Compound, Symmetry, Functional, Result
C₂₂H₃₄MnN₆O₁₂, "P1̄, triclinic", r²SCAN+rVV10, magnetisation 0.090 T
Ba₄GeBr₃, "P2/c, monoclinic", r²SCAN+rVV10, states at the Fermi level per eV per atom of its element (Ba 5d) 0.59; states at the Fermi level per eV per atom of its element (Ge 4s) 0.005; states at the Fermi level per eV per atom of its element (Ge 4p) 0.13; states at the Fermi level per eV per atom of its element (Br 4p) 0.026